DFT results

When the band of the rock of CH3 bonded to C (mixed with the C-C stretch of CH3 bonded to C; the 2nd highest in wavenumber of 3 such; 2 modes per cell) at the reacting site after the step O-HfCl3* + iPrOH → O-HfCl2(OiPr)* + HCl (earlier: HfCl4 binds at O-H and loses Cl as HCl) on α-cristobalite SiO2(101) surface with 4.9 single silanol groups per nm² (cell area 1.6 nm²) is calculated with r2SCAN+rVV10 (remark: such values missed their lab check in r2SCAN+rVV10; the product may have lower forms), the harmonic wavenumber of the lowest mode in the band is 924 cm^-1 and the harmonic wavenumber of the highest mode in the band is 939 cm^-1.